Calculated properties

RuScCa<sub>2</sub>O<sub>6</sub> (Fm-3m) by HSE06 (remark: not the ground state) → calculated E$_{gap}$ 1.80 eV
Y$_{6}$Zn$_{3}$AlGa$_{2}$ (No. 71) by LDA → calculated E$_{gap}$ 0.00 eV
Cd$_{5}$S$_{3}$Te$_{2}$ (No. 5) by GLLB-SC → calculated E$_{gap}$ 1.59 eV; vs measured: CdS0.6Te0.4 (alloy): optical gap = 1.54 eV (film, direct allowed transition, Tauc plot)
CaSn$_{4}$S$_{5}$ (No. 71) by HSE06 → calculated E$_{gap}$ 0.36 eV
Mg4VSbAs6 (Cm) by r2SCAN (remark: doubtful: the gap is so narrow that the bands may be crossed or inverted) → calculated E$_{gap}$ 0.07 eV
BaAgGe3 (I4mm) by MVS → calculated E$_{gap}$ 0.00 eV
ZrSe$_{2}$I$_{2}$ (No. 12), (001)-plane biaxial strain: -1% by DD-r2SCANH → calculated E$_{gap}$ 2.32 eV
SiC (No. 44) by vdW-DF3-opt1 → calculated E$_{gap}$ 0.32 eV; vs measured: SiC (6H, P63mc): band gap = 3.0 eV (indirect)